Computed values

barium lutetium zinc oxide (BaLu2ZnO5) (No. 71) by r2SCANh -> calculated least direct gap 4.26 eV, density 8.76 g/cm³
Ba-Ni-Ga compound BaNi2Ga2 (No. 139) by r2SCAN -> volume 20.3 Å³ per atom
YScCo2Ge4 (P21/m) by r2SCAN -> volume 17.0 Å³ per atom
Cs3NiO2(O2)2 (P-1) by r2SCAN+U -> density 4.00 g/cm³
Ca3Mn2N2F4 (No. 59) by r2SCAN -> net moment 0.00 μB per atom
lithium iron oxide (LiFeO2) (No. 162) by r2SCAN+U -> volume 8.6 Å³ per atom
nickel vanadium oxide (Ni7V2O11) (No. 8) by r2SCAN+U -> energy of formation -1.55 eV per atom
Na2Fe5O8 (C2) by r2SCAN -> lead of the lowest order, collinear or not, over parallel spins 382 meV per magnetic atom
zirconium platinum gallium antimonide (Zr2Pt2GaSb) (No. 31) by r2SCAN+D3 -> net moment 0.00 μB per atom
barium silver arsenide (BaAgAs) (No. 194) by HSEsol -> energy of formation -0.93 eV per atom
lanthanum rhodium iodide (La2RhI2) (No. 166) by r2SCAN+rVV10 -> volume 34.5 Å³ per atom
K2CuF4 (I4/mmm) by r2SCAN+rVV10 -> energy of formation -2.58 eV per atom